Simulation summary

crystal & case & functional & remark & Sc magnetic moment (Hirshfeld) [μ_B] & net spin magnetization [μ_B] \\
\hline
one Sc atom on a suspended graphene membrane with a four-atom pore made by removing one C and the three atoms bonded to it & at its most stable site & r2SCAN+rVV10 & the spin state depends on the k-mesh & 0.00 & 0 \\